## gaseous IrO⁻, triplet, anion of: iridium monoxide
PBE0-D3(BJ)//ωB97X-D3(BJ) results
remark: the singlet is spin-contaminated, so the true gap is probably about twice this
electronic energy of the singlet relative to the triplet: 0.31 eV

## clean (110) surface of tungsten, full inhibitor layer of phenylphosphonic acid (bound by PhPO3H2 → PC6H6O3* + ½ H2), 1.48 nm² supercell, coverage of 2.0 molecules/nm²
r2SCAN+rVV10 results
remark: this method missed its lab check on layers' densities and losses
mean reaction energy per molecule: -5.26 eV
reaction energy of putting back the most weakly held molecule: -4.97 eV

## reaction Pd(PF3)(g) + e⁻ → Pd⁻(g) + PF3(g)
r2SCAN-D4//ωB97X-D3(BJ) results
remark: not checked against measurements
thermochemical threshold energy at 0 K: 1.67 eV

## RuAl(110) surface carrying 4.0 adsorbed bromine atoms per nm², with no adsorbates beforehand, periodic surface cell, 1.00 nm² in area
r2SCAN+rVV10 results
remark: r2SCAN+rVV10's magnetism here may be an artefact
mean Bader charge before the modification (surface Ru bonded to 1 Br of the added atoms): -1.83 e
mean Bader charge after the modification (surface Ru bonded to 1 Br of the added atoms): -1.62 e
mean length of the intact back bonds to Al before the modification (surface Ru bonded to 1 Br of the added atoms): 2.577 Å
mean length of the intact back bonds to Al after the modification (surface Ru bonded to 1 Br of the added atoms): 2.590 Å